First-principles data

Bi on W's site in free-standing monolayer 2H-WS2 by HSE06 (remark: such sites, shapes and spins missed their lab check) → total spin magnetisation (q = +1) 2 μ_B, nearest-neighbour Bi–S distance in charge state +1 2.65 angstrom, Bader (QTAIM) charge of the Bi atom, q = +1 1.32 e, total spin magnetisation (q = 0) 1 μ_B, nearest-neighbour Bi–S distance in charge state 0 2.62 angstrom, Bader (QTAIM) charge of the Bi atom, q = 0 1.31 e
H_i near the a-Al₂O₃/a-SiO₂ interface, host a-SiO₂, depth from interface 2: 1.5 Å, bonded neighbors: 1 O at q = +1, 1 Al at q = -1 by HSE06 (remark: one site in one model; the H stays a proton, with its electrons on the stack's own atoms) → total spin magnetization in charge state 0 1 μ_B, closest-neighbor bond length of the H atom, to O, charge state 0 0.974 angstrom, IAO-based partial atomic charge on H at total charge 0 0.42 e, maximum on-site spin moment from Hirshfeld partitioning, on Al, charge state 0 0.32 μ_B
Sn substituting for Ga, with H added, near the a-SiO₂/a-InGaZnO₄ interface, z = 0.2 Å into amorphous InGaZnO₄, with z = 0 at interface 1 by HSE06 (remark: one site in one model) → total spin magnetization in charge state +2 0.00 μ_B
Ge dangling bond (backed by three Ge) with added H near the interface of GeO2 on Ge(001) (model 2), z = 0.0 Å into Ge, with z = 0 at interface 2 by HSE06 (remark: one site in one model) → total spin magnetization in charge state 0 0.00 μ_B
Rh_Pd in free-standing monolayer penta-PdS₂ by HSE06 (remark: such sites, shapes and spins missed their lab check) → total spin magnetisation (q = +1) 0.0 μ_B, nearest-neighbour Rh–S distance in charge state +1 2.17 angstrom, Bader (QTAIM) charge of the Rh atom, q = +1 0.45 e, total spin magnetisation (q = 0) 1 μ_B, nearest-neighbour Rh–S distance in charge state 0 2.30 angstrom, Bader (QTAIM) charge of the Rh atom, q = 0 0.54 e
Si dangling bond (backed by two Si and one Ge) with added H near the interface of HfO2/SiO2 on Si0.5Ge0.5(001) strained to Si, distance into Si₀.₅Ge₀.₅ from interface 1: 0.6 Å (upper (001) face of Si₀.₅Ge₀.₅, SiO₂ overlayer) by HSE06 (remark: one site in one model) → total spin magnetization in charge state 0 0.00 μ_B
Si atom at an interstitial site inside a suspended 2H-MoSe₂ monolayer by HSE06 (remark: the same atoms are lower as another defect; such sites, shapes and spins missed their lab check) → total spin magnetisation (q = -1) 1 μ_B, nearest-neighbour Si–Mo distance in charge state -1 2.28 angstrom, Bader (QTAIM) charge of the Si atom, q = -1 1.69 e
interstitial H near the interface of amorphous Al2O3 on amorphous InGaZnO4, 0.4 Å into the amorphous InGaZnO4 from interface 2, bonded to 1 O at charge +1, bonded to 1 In at charge -1 by HSE06 (remark: one site in one model) → total spin magnetization in charge state +1 0.00 μ_B, closest-neighbor bond length of the H atom, to O, charge state +1 0.967 angstrom, IAO-based partial atomic charge on H at total charge +1 0.38 e